Computed values

Within PBEsol on HSE06 bands, free holes in lithium niobite (LiNbO₂) is found to have an a-axis drift mobility (300 K) of 140 cm2/V·s and a drift mobility along the c axis at 300 K of 52 cm2/V·s.
Within PBEsol on HSE06 bands, electrons in the conduction band of CuAu-type GaInP₂ is found to have an a-axis drift mobility (300 K) of 3000 cm2/V·s and a drift mobility along the c axis at 300 K of 2700 cm2/V·s.
Within PBEsol on HSE06 bands + SOC, free holes in beta-beryllia (remark: The power factor isn't converged with the carriers' mesh of wavevectors) is found to have a drift mobility at 300 K of 88 cm2/V·s, a weighted carrier mobility at 300 K of 600 cm2/V·s, a carrier diffusion coefficient at 300 K of 2.3 cm²/s, a momentum relaxation time at 300 K of 84 fs, a percentage of resistivity due to acoustic-phonon scattering, rounded to the nearest 5 percent of 10 and a m*_cond(300 K) of 1.7 m0.
Within PBEsol on HSE06 bands + SOC, electrons in the conduction band of ferroelectric LN [R3c, rhombohedral] (remark: Along at least one direction, the mobility isn't converged; The power factor isn't converged with the carriers' mesh of wavevectors) is found to have an a-axis drift mobility (300 K) of 7.0 cm2/V·s and a drift mobility along the c axis at 300 K of 10 cm2/V·s.
Electrons in the conduction band of chalcopyrite BCuSe₂ was studied in PBEsol on HSE06 bands + SOC, where its a-axis drift mobility (300 K) equals 860 cm2/V·s and its drift mobility along the c axis at 300 K equals 530 cm2/V·s.
Within PBEsol on HSE06 bands, electrons in the conduction band of corundum-type gallia is found to have an a-axis drift mobility (300 K) of 440 cm2/V·s and a drift mobility along the c axis at 300 K of 380 cm2/V·s.
Electrons in the conduction band of 2H-tungsten telluride [P6₃/mmc, hexagonal] was studied in PBEsol on HSE06 bands + SOC (remark: Along at least one direction, the mobility isn't converged), where its drift mobility at 300 K equals 150 cm2/V·s, its weighted carrier mobility at 300 K equals 310 cm2/V·s, its carrier diffusion coefficient at 300 K equals 3.9 cm²/s, its momentum relaxation time at 300 K equals 40 fs, its m*_cond(300 K) equals 0.46 m0 and its DOS effective mass including valley degeneracy at 300 K equals 1.6 m0.
Electrons in the conduction band of BCuSSe [Cc, monoclinic] was studied in PBEsol on HSE06 bands + SOC, where its drift mobility at 300 K equals 740 cm2/V·s, its weighted carrier mobility at 300 K equals 200 cm2/V·s, its carrier diffusion coefficient at 300 K equals 19 cm²/s, its momentum relaxation time at 300 K equals 170 fs, its percentage of resistivity due to acoustic-phonon scattering, rounded to the nearest 5 percent equals 30 and its m*_cond(300 K) equals 0.42 m0.
Electrons in the conduction band of Ge₈SeTe₇ [R3m, rhombohedral] was studied in PBEsol on HSE06 bands + SOC (remark: Along at least one direction, the mobility isn't converged), where its drift mobility at 300 K equals 780 cm2/V·s, its weighted carrier mobility at 300 K equals 110 cm2/V·s, its carrier diffusion coefficient at 300 K equals 20 cm²/s, its momentum relaxation time at 300 K equals 98 fs, its m*_cond(300 K) equals 0.22 m0 and its DOS effective mass including valley degeneracy at 300 K equals 0.27 m0.
Free holes in luzonite-type Ga₃InP₄ was studied in PBEsol on HSE06 bands + SOC, where its drift mobility at 300 K equals 210 cm2/V·s, its weighted carrier mobility at 300 K equals 190 cm2/V·s, its carrier diffusion coefficient at 300 K equals 5.4 cm²/s, its momentum relaxation time at 300 K equals 66 fs, its percentage of resistivity due to acoustic-phonon scattering, rounded to the nearest 5 percent equals 25 and its m*_cond(300 K) equals 0.55 m0.
Electrons in the conduction band of cubic cadmium telluride was studied in PBEsol on HSE06 bands + SOC, where its drift mobility at 300 K equals 1600 cm2/V·s, its weighted carrier mobility at 300 K equals 50 cm2/V·s, its carrier diffusion coefficient at 300 K equals 41 cm²/s, its momentum relaxation time at 300 K equals 99 fs, its percentage of resistivity due to acoustic-phonon scattering, rounded to the nearest 5 percent equals 0.00 and its m*_cond(300 K) equals 0.11 m0.
Free holes in chalcopyrite silver aluminum disulfide was studied in PBEsol on HSE06 bands + SOC (remark: At their thermal speed the carriers would travel less than 0.5 nm between collisions, so transport in bands, which the calculation assumes, doesn't hold), where its a-axis drift mobility (300 K) equals 5.9 cm2/V·s and its drift mobility along the c axis at 300 K equals 3.9 cm2/V·s.
Within PBEsol on HSE06 bands, electrons in beta-GaS [P63/mmc] is found to have a drift mobility at 300 K of 42 cm2/V·s, a weighted carrier mobility at 300 K of 170 cm2/V·s, a carrier diffusion coefficient at 300 K of 1.1 cm²/s, a momentum relaxation time at 300 K of 14 fs, a percentage of resistivity due to acoustic-phonon scattering, rounded to the nearest 5 percent of 10 and a m*_cond(300 K) of 0.59 m0.
Free holes in AlIn₇P₈ [F4̄3m, cubic] was studied in PBEsol on HSE06 bands + SOC, where its drift mobility at 300 K equals 150 cm2/V·s, its weighted carrier mobility at 300 K equals 160 cm2/V·s, its carrier diffusion coefficient at 300 K equals 3.9 cm²/s, its momentum relaxation time at 300 K equals 54 fs, its percentage of resistivity due to acoustic-phonon scattering, rounded to the nearest 5 percent equals 20 and its m*_cond(300 K) equals 0.63 m0.
Within PBEsol on HSE06 bands, electrons in the conduction band of 2H-CuO₂Y is found to have an a-axis drift mobility (300 K) of 40 cm2/V·s and a drift mobility along the c axis at 300 K of 29 cm2/V·s.
Within PBEsol on HSE06 bands + SOC, free holes in MgSe₄Zn₃ [P4̄3m, cubic] is found to have a drift mobility at 300 K of 49 cm2/V·s, a weighted carrier mobility at 300 K of 66 cm2/V·s, a carrier diffusion coefficient at 300 K of 1.3 cm²/s, a momentum relaxation time at 300 K of 22 fs, a percentage of resistivity due to acoustic-phonon scattering, rounded to the nearest 5 percent of 10 and a m*_cond(300 K) of 0.80 m0.
Electrons in the conduction band of phenacite-type germanium(IV) nitride was studied in PBEsol on HSE06 bands, where its a-axis drift mobility (300 K) equals 460 cm2/V·s and its drift mobility along the c axis at 300 K equals 490 cm2/V·s.
Electrons in 3R-MoS2 [R3m] was studied in PBEsol on HSE06 bands + SOC (remark: The mobility isn't shown to be converged with the carriers' mesh of wavevectors; Its two meshes differ by a factor of 1.5 or more, so the mobility and what follows from it may be far off; The power factor isn't converged with the carriers' mesh of wavevectors), where its a-axis drift mobility (300 K) equals 300 cm2/V·s and its drift mobility along the c axis at 300 K equals 4.7 cm2/V·s.
Within PBEsol on HSE06 bands + SOC, holes in HfO2 [P42/nmc] (remark: The mobility isn't shown to be converged with the carriers' mesh of wavevectors; Its two meshes differ by a factor of 1.5 or more, so the mobility and what follows from it may be far off; At their thermal speed the carriers would travel less than 0.5 nm between collisions, so transport in bands, which the calculation assumes, doesn't hold) is found to have an a-axis drift mobility (300 K) of 4.8 cm2/V·s and a drift mobility along the c axis at 300 K of 2.3 cm2/V·s.
Electrons in the conduction band of zincblende magnesium selenide was studied in PBEsol on HSE06 bands, where its drift mobility at 300 K equals 330 cm2/V·s, its weighted carrier mobility at 300 K equals 31 cm2/V·s, its carrier diffusion coefficient at 300 K equals 8.5 cm²/s, its momentum relaxation time at 300 K equals 40 fs, its percentage of resistivity due to acoustic-phonon scattering, rounded to the nearest 5 percent equals 10 and its m*_cond(300 K) equals 0.22 m0.
Free holes in zincblende cadmium(II) sulfide [F4̄3m, cubic] was studied in PBEsol on HSE06 bands + SOC (remark: The power factor isn't converged with the carriers' mesh of wavevectors), where its drift mobility at 300 K equals 33 cm2/V·s, its weighted carrier mobility at 300 K equals 68 cm2/V·s, its carrier diffusion coefficient at 300 K equals 0.85 cm²/s, its momentum relaxation time at 300 K equals 19 fs, its percentage of resistivity due to acoustic-phonon scattering, rounded to the nearest 5 percent equals 10 and its m*_cond(300 K) equals 1.0 m0.
Free holes in magnesium germanium arsenide (MgGeAs₂) [I4̄2d, tetragonal] was studied in PBEsol on HSE06 bands + SOC, where its drift mobility at 300 K equals 560 cm2/V·s, its weighted carrier mobility at 300 K equals 110 cm2/V·s, its carrier diffusion coefficient at 300 K equals 14 cm²/s, its momentum relaxation time at 300 K equals 110 fs, its percentage of resistivity due to acoustic-phonon scattering, rounded to the nearest 5 percent equals 5 and its m*_cond(300 K) equals 0.36 m0.
Holes in gamma-InSe [R3m] was studied in PBEsol on HSE06 bands + SOC, where its drift mobility at 300 K equals 150 cm2/V·s, its weighted carrier mobility at 300 K equals 67 cm2/V·s, its carrier diffusion coefficient at 300 K equals 3.9 cm²/s, its momentum relaxation time at 300 K equals 29 fs, its percentage of resistivity due to acoustic-phonon scattering, rounded to the nearest 5 percent equals 15 and its m*_cond(300 K) equals 0.33 m0.
Within PBEsol on HSE06 bands, electrons in the conduction band of β-silicon nitride is found to have a drift mobility at 300 K of 210 cm2/V·s, a weighted carrier mobility at 300 K of 130 cm2/V·s, a carrier diffusion coefficient at 300 K of 5.4 cm²/s, a momentum relaxation time at 300 K of 59 fs, a percentage of resistivity due to acoustic-phonon scattering, rounded to the nearest 5 percent of 30 and a m*_cond(300 K) of 0.49 m0.